Li₁₂Cl₉I₂Br (C2/m) | DFT (PBE) | cell volume per atom 19.1 Å3/atom
CuPt-ordered Ga2PAs (R3m) | PET-OMat-S (machine-learned potential) | cell volume per atom 22.3 Å3/atom
Sn5GeSi2 (I-42m) | PET-OMat-S (machine-learned potential) | cell volume per atom 30.5 Å3/atom
ScMnNi₂P₂ (Pmc2₁) | DFT (PBEsol) | cell volume per atom 12.4 Å3/atom